First-principles data

Compound & Space group & Theory & Remark & Enthalpy of formation [eV/atom] \\
\hline
In$_6$Se$_3$Te$_2$S & Cm, #8 & revPBE+D3(BJ) & doubtful: it includes the strain energy of another functional's geometry & -0.4 \\